Computed values

We ran r2SCAN ΔSCF on r2SCAN+rVV10 geometries on a surface Mg atom (bonded to 5 O, and to Cl of the adsorbate; 0.1 Å above the adsorbate-free surface's top heavy atom; one of 4 alike) beside intact adsorbed SiCl4 on bare MgO(100) (coverage 0.71 per nm²) (remark: its lab check passed, but had no case like this; a bond of the surface opens) and found that its magnesium 2p3/2 core-electron binding energy shift (ΔCEBE) from the same level in the substrate is 0.88 eV, its initial-state contribution to the Mg 2p3/2 core-level shift relative to the substrate peak is 0.71 eV and its ΔBE_final(Mg 2p3/2) vs. substrate peak is 0.17 eV.